When MnNbCl6 [R-3] is calculated with r2SCAN+U, the V/N is 23.8 Å3/atom.